DFT results

According to r2SCAN+rVV10, a C atom (in C2H5Zn; bonded to 3 H and C) of the adsorbed product of the step O-SiMe3* + ZnEt2 → O-ZnEt* + SiMe3Et (earlier: SiMe3(NMe2) binds at O-H and loses NMe2 as HNMe2) on (101)-oriented α-cristobalite SiO₂ with a single-silanol surface concentration of 4.9 × 10¹⁴ cm⁻² (θ = 0.61 nm⁻²) (remark: the product may have lower forms) has a d(C–H) of 1.09 Å, a length of the C–C bond of 1.53 Å and a vertical distance above the highest heavy atom of the adsorbate-free surface of 1.4 Å.
At the r2SCAN-D4//ωB97X-D3(BJ) level, the gas-phase dissociation SeI4 → SeI3 + I (remark: not checked against measurements) shows a dissociation energy at 0 K of 0.58 eV.
At the rev-vdW-DF2 level, the band of the torsion of OH bonded to Zr (3 modes per cell) on hydroxylated monoclinic ZrO₂(-111) with terminal OH, bridging OH and H₂O densities of 2.3, 2.3 and 2.3 nm⁻² respectively (1.3 nm² supercell) (remark: such values missed their lab check in r2SCAN+rVV10) shows an intensity-weighted band center in the harmonic approximation of 572 cm⁻¹.
At the PBE0-D3(BJ) on r2SCAN+rVV10 geometries level, one N2 molecule in porous organosilicate glass (SiCOH) with two methyl groups to three Si (modelled as Si27C18O45H54) (at one cell's bottleneck, centred 2.7 Å from the nearest atom of the undisturbed glass, closest contact N to H 2.87 Å) (remark: not checked against measurements; the glass is a bond-switching model; the top is approximate, as no saddle converged) shows a permeation activation energy EP (maximum along the most favorable pathway through the glass, measured from the free gas) of -0.15 eV and a migration barrier from the lowest-energy site to the highest saddle point on the most favorable path through the glass of 0.06 eV.